{"compound": "Ni3MnO7", "space_group": "P-1", "method": "DFT (r2SCAN)", "E_form [eV per atom]": -1.21}
{"compound": "CsTaW₆SbO₂₄(NO₂)", "space_group": "P1, no. 1", "method": "r2SCAN+U", "bulk modulus [GPa]": 114}